crystal; space group; case; theory; remark; result; experimental value
monoclinic V6C5; No. 12; -; r²SCAN; -; DOS near E_F (about ±0.4 eV) 0.464 states/eV per atom; -
Ba5GaSi2; No. 140; neutral vacancy on the barium sublattice (VBa) (13-fold site), 32-atom cell; r²SCAN; -; "mean radial shift ⟨Δr⟩ of the defect's first neighbours (negative if inward) -0.098 Å; maximum host-atom displacement Δr_max 1.080 Å"; -
Sr2TiPd3As4; No. 115; neutral palladium-on-titanium antisite defect (PdTi), 40-atom cell; GGA-PBEsol; -; DOS near E_F (about ±0.4 eV) 0.415 states/eV per atom; -
WP (tungsten monophosphide); No. 187; -; GGA-PBEsol; -; "lattice parameter a 3.213 Å; c 3.194 Å; mass density 12.49 g cm⁻³; avg. NN distance r_NN 2.448 Å; mean P–neighbor distance (6 nearest neighbors) 2.448 Å"; WP (MnP type, Pnma): density 12.06 g/cm³ (direct density measurement)
Cu2Al2S3Te; C2; -; M05; -; "theoretical largest energy gap near the Fermi level 3.425 eV; theoretical E_gap (HOMO-LUMO) 3.425 eV"; -
C11b Ti2Pd; -; strontium on the titanium site (SrTi), 1 in 18; r²SCAN+SOC; -; DOS near E_F (about ±0.4 eV) 0.791 states/eV per atom; -
In6GaN7; R-3; Y substituting for In, 1 in 12; optB88-vdW; doubtful: it includes the strain energy of another functional's geometry; ΔE_sub -4.57 eV; -
AlPSiS; No. 156; -; DFT-LDA; without LO-TO splitting; top zone-centre optical mode 528 cm⁻¹; -
Ti3Nb13; No. 38; tantalum on the niobium site (TaNb) (site 3 of 7), 1 in 26; HISS; doubtful: the cells may differ in a second way, such as a distortion that only some of them made, so their differences needn't come from the stated change; DOS near E_F (about ±0.4 eV) 0.965 states/eV per atom; -
SrI2 (strontium diiodide); No. 166; -; evGW0@r²SCAN; -; theoretical minimum direct band gap 6.218 eV; -
Rb2NiBr5; I4mm; -; HISS; doubtful; directional harmonic mean hole mass ⟨1/m_h*⟩⁻¹ 0.909 m_e; -
Pd6NiIn5; No. 71; (001) face, 6.5 Å film; GGA-PBEsol; -; DOS near E_F (about ±0.2 eV) 0.512 states/eV per atom; -